DFT results

[DFT (r2SCAN)] monoclinic RbBa2ReN4 in P21: bulk modulus = 51 GPa
[DFT (r2SCAN)] Ta4Nb5W in P4/mmm: bulk modulus = 197 GPa
[DFT (r2SCAN)] hexagonal YRh3 in P63/mmc: bulk modulus = 181 GPa
[DFT (r2SCAN)] orthorhombic CeNiSn in Pnma: bulk modulus = 72 GPa